PET-OMAD-S (machine-learned potential) predicts that TiMoCN (space group R3m) has an incompressibility of 286 GPa.